Crystal; Case; Functional; Remark; Result
hydroxylated (-111) surface of monoclinic ZrO2, bearing 4.5 bridging OH groups per square nanometre; reaction O-H* + SiH2(NEt2)2 → O-SiH2(NEt2)* + HNEt2 (first ligand exchange), 1.33 nm² supercell; r2SCAN+rVV10; "not checked against measurements; the by-product is still bonded"; "product-complex energy relative to the separated reactants (products adsorbed, not yet desorbed) -1.51 eV; energy of desorption of the gaseous product 0.96 eV"
the reaction Mo(OH)* + H* → Mo* + H2O* on Mo(321); -; r2SCAN+rVV10//rev-vdW-DF2; this method puts whole depositions too far uphill; reaction energy with each species adsorbed separately 1.71 eV
H scission step SiH2OC(CH3)(CHC(CH3)(O))* → SiHOC(CH3)(CHC(CH3)(O))* + H* on the Si termination of CoSi2(111); -; r2SCAN+rVV10//rev-vdW-DF2; not checked against measurements; reaction energy with each species adsorbed separately -0.41 eV
dissociation of cyclic CH(SiI3)CHCHCHCH* into (Cp)* + SiI3* on Si-terminated NiSi2(111); -; r2SCAN+rVV10//rev-vdW-DF2; not checked against measurements; reaction energy with each species adsorbed separately -0.30 eV
the reaction Ir(chd)* + O* → Ir* + cyclo[CH(O)CHCH2CH2CHCH]* on Ir(111); chd: 1,3-cyclohexadiene; optB88-vdW//rev-vdW-DF2; this method puts whole depositions too far uphill; reaction energy with each species adsorbed separately 1.08 eV
scission of surface-bound CHNH2 into surface-bound NH2 and CH on the Co/Si termination of CoSi(100); -; optB88-vdW//rev-vdW-DF2; not checked against measurements; reaction energy with each species adsorbed separately -0.44 eV
Cl loss from Si2Cl6* to give SiCl2SiCl3* and Cl* on Si-terminated C49-TiSi2(021) (a axis shortest, b axis longest); -; RPBE//rev-vdW-DF2; not checked against measurements; reaction energy with each species adsorbed separately -0.65 eV
(0001) face of β-Si3N4 bearing 6.0 NH2 and 6.0 NH per 100 Å²; "reaction N-SiH2(NEt2)* + NH2 → N-SiH(NEt2)* + NH3 (hydrogen abstraction by a radical; following N-H* + SiH2(NEt2)2 → N-SiH2(NEt2)* + HNEt2; the grafted Si is bonded to one NH of the surface), cell area 1.50 nm²"; rev-vdW-DF2//r2SCAN+rVV10; not checked against measurements; "overall reaction energy ΔE (isolated reactants → isolated products) -1.00 eV; reaction energy ΔE from non-interacting reactants to adsorbed products, desorption not included -1.33 eV; volatile by-product desorption energy 0.33 eV"
reaction Pt(MeCp)(CH3)3* + H* → Pt(MeCp)(CH3)2* + CH4* on Si-terminated PtSi(011) (axes b < a < c); -; RPBE//rev-vdW-DF2; this method puts whole depositions too far uphill; reaction energy with each species adsorbed separately -1.21 eV
bond scission in cyclo[C(CH(CH3)2)CH2CH2CH(CH3)CH2CH2]* that forms cyclo[C(CH(CH3)2)CH2CH2CH(CH3)CH2CH]* and an adatom of H on Ru(0001); -; RPBE//rev-vdW-DF2; not checked against measurements; reaction energy with each species adsorbed separately -0.72 eV
the reaction Zr(N(CH3)2)* → Zr(CH3NCH2)* + H* on Si-terminated ZrSi2(021) (axes c < a < b); -; optB88-vdW//rev-vdW-DF2; this method puts whole depositions too far uphill; reaction energy with each species adsorbed separately 0.27 eV
the reaction RhO(CH2CHCHCH2)* → Rh(CH2CHCHCH2)* + O* on Rh(111); -; RPBE//rev-vdW-DF2; this method puts whole depositions too far uphill; reaction energy with each species adsorbed separately -0.25 eV
the reaction Ti(CH3NCH2)(N(CH3)2)3* → Ti(N(CH3)2)3* + CH3NCH2* on Al-terminated Al3Ti(110); -; rev-vdW-DF2; this method puts whole depositions too far uphill; reaction energy with each species adsorbed separately -0.63 eV
Si27C18O45H54 model of organosilicate glass (SiCOH) with a methyl-to-silicon ratio of 2:3; reaction Si-O + CH3OH → Si-OCH3 + H-O of one molecule with one Si-O bond, one scissile bond of 1.63 Å selected for a low-lying transition state, with 4 O around the target Si and 2 Si around the leaving O, whose other bond is at 134° to it; r2SCAN+rVV10; "this method missed its lab check on reaction energies; the glass is a bond-switching model"; reaction energy ΔE referenced to the isolated molecule and the bare glass, negative if favorable -0.49 eV
dissociation of SiCl3F* into SiCl3* and F* on Si-terminated hexagonal MoSi2(10-11); -; optB88-vdW//rev-vdW-DF2; not checked against measurements; reaction energy with each species adsorbed separately -0.24 eV
methylated a-SiO2 representing SiOCH, with surface densities of 2.8 nm⁻² for Si-CH3 and 1.4 nm⁻² for OH; "reaction O-H* + Ru(cymene)(chd) → O-Ru(cymene)(chd·H)* (Ru(cymene)(chd) = (1,3-cyclohexadiene)(p-cymene)ruthenium) at a full inhibitor layer of acetic acid (bound by AcOH + OH* → C2H3O2* + H2O; 0.7 per nm²), surface cell area 1.45 nm²"; HSE06-D3(BJ)//r2SCAN+rVV10; "not checked against measurements; one patch of a glass that a learned potential made; the slab may have a lower form"; reaction energy from the separated reactants to the adsorbed products -0.20 eV
a-HfO2 (6.7 OH/nm²); "reaction [C4H9S]* + Hf(MeCp)2Me2 → Me* + [C4H9S]Hf(MeCp)2Me (Hf(MeCp)2Me2 = dimethylbis(methylcyclopentadienyl)hafnium) at a full inhibitor layer of butanethiol (bound by BuSH + OH* → C4H9S* + H2O; 3.3 per nm²), surface cell area 1.19 nm²"; rev-vdW-DF2//r2SCAN+rVV10; "not checked against measurements; in the adsorbed product the ligand only bridges to the surface; one patch of a glass that a learned potential made"; reaction energy from the separated reactants to the adsorbed products 0.69 eV
2×1-reconstructed Si0.5Ge0.5(100) surface, one H per dimer atom; etch step (*Ge)2(*SiH)GeH + I(g) → (*Ge)2(*SiH)Ge• + HI(g) (I• taking H), 1.22 nm² supercell; rev-vdW-DF2//r2SCAN+rVV10; "not checked against measurements; one random arrangement of the alloy; without the halogen atom's spin-orbit coupling"; overall reaction energy, separated reactants to separated products -0.36 eV
pristine Cu(111); "reaction HfCp(NMe2)3 → C11H22HfN3* + H* (by C-H scission; HfCp(NMe2)3 = (cyclopentadienyl)tris(dimethylamido)hafnium) at a full inhibitor layer of pyrrole (bound by pyrrole → C4H4N* + ½ H2; 4.0 per nm²), surface cell area 1.48 nm²"; r2SCAN+rVV10; "not checked against measurements; a product has no bond to the surface, and might desorb; the inhibitors move aside, over an unknown barrier"; reaction energy from the separated reactants to the adsorbed products -0.38 eV
SiH2Cl* → SiH2* + Cl* on W(110); -; optB88-vdW//rev-vdW-DF2; not checked against measurements; reaction energy with each species adsorbed separately -0.78 eV
SiBr2I2_ads → SiBrI2_ads + Br_ads on silicon-terminated Mo3Si(110); -; optB88-vdW//rev-vdW-DF2; not checked against measurements; reaction energy with each species adsorbed separately -0.45 eV
TaI4_ads → TaI3_ads + I_ads on aluminum-terminated Al3Ta(110); -; optB88-vdW//rev-vdW-DF2; this method puts whole depositions too far uphill; reaction energy with each species adsorbed separately -0.46 eV
elementary step Al(N(CH3)2)(Cp)* → Al(N(CH3)2)* + (Cp)* on the mixed Al/Sc termination of Al3Sc(111); -; r2SCAN+rVV10//rev-vdW-DF2; this method puts whole depositions too far uphill; reaction energy with each species adsorbed separately -0.36 eV
loss of one H atom from adsorbed CH3CH2CH2CH3 to the surface, forming CH3CH2CH2CH2* and H*, on Al-terminated CuAl2(001) (θ phase); -; optB88-vdW//rev-vdW-DF2; not checked against measurements; reaction energy with each species adsorbed separately 0.22 eV
reaction Nb(Cp)* + H* → Nb* + CpH* on Si-terminated NbSi2(10-12); -; r2SCAN+rVV10//rev-vdW-DF2; "this method puts whole depositions too far uphill; the surface itself rearranges"; reaction energy with each species adsorbed separately 1.94 eV
dissociation of adsorbed Ti(CH3)Cl3 into adsorbed Ti(CH3)Cl2 and an adsorbed Cl atom on Al-terminated γ-TiAl(110); -; optB88-vdW//rev-vdW-DF2; this method puts whole depositions too far uphill; reaction energy with each species adsorbed separately 0.48 eV
elementary step TiBr4* + H* → TiBr3* + HBr* on TiSi(210) with Si termination (b < c < a setting); -; RPBE//rev-vdW-DF2; this method puts whole depositions too far uphill; reaction energy with each species adsorbed separately 0.63 eV
amorphous Si2N2O with surface coverages of 1.7 nm⁻² for NH2, 3.4 nm⁻² for OH and 3.4 nm⁻² for NH; "reaction Hf(NMe2)4 → HfC8H24N4(H)* (in which the surface's O-H bond parts, with what it took from the surface in brackets; Hf(NMe2)4 = tetrakis(dimethylamido)hafnium), surface cell area 1.18 nm²"; r2SCAN+rVV10; "not checked against measurements; its edge-sharing tetrahedra may be unusually reactive; one patch of a glass that a learned potential made; the slab has a lower form"; reaction energy from the separated reactants to the adsorbed products -1.72 eV
H-covered Si(110); reaction H* + H* → H2(g) (recombinative desorption) at two bonded surface atoms (Si-H and Si-H), 1.25 nm² cell; RPBE//r2SCAN+rVV10; not checked against measurements; "reaction energy to the separated products 1.88 eV; ΔEr to the adsorbed product state, prior to desorption 1.91 eV; energy of desorption of the gaseous product -0.03 eV"
reaction Ir(cod)* → Ir(cyclo[CH2CH2CHCHCH2CHCHCH])* + H* on Al/Ir-terminated IrAl(110); cod: 1,5-cyclooctadiene; RPBE//rev-vdW-DF2; this method puts whole depositions too far uphill; reaction energy with each species adsorbed separately 0.26 eV
elementary step *Al(Me-amd)Cl2 → *Al(Me-amd)Cl + *Cl on CoAl(110) (Al/Co-terminated); Me-amd: N,N'-dimethylacetamidinate; rev-vdW-DF2; this method puts whole depositions too far uphill; reaction energy with each species adsorbed separately -0.18 eV
a-TiO2 (4.1 OH/nm²); "reaction O-H* + Ru(EtCp)2 → O-Ru(EtCp)* + EtCpH (Ru(EtCp)2 = bis(ethylcyclopentadienyl)ruthenium) at a full inhibitor layer of bis(dimethylamino)dimethylsilane (bound by SiMe2(NMe2)2 + H* → SiC4H12N* + C2H7N; 2.0 per nm²), less one molecule per cell,, surface cell area 1.46 nm²"; r2SCAN+rVV10; "not checked against measurements; one patch of a glass that a learned potential made"; "reaction energy from the separated reactants to the adsorbed products 0.05 eV; overall reaction energy, separated reactants to separated products 1.47 eV"